Compound; Space group; Theory; Surface energy [J m-2]
AlB2-type ThSi₂(101̄1) surface; -; r²SCAN+rVV10; 1.18
Rb₂PdBr₄(301) surface; I4/mmm; r²SCAN+rVV10; 0.22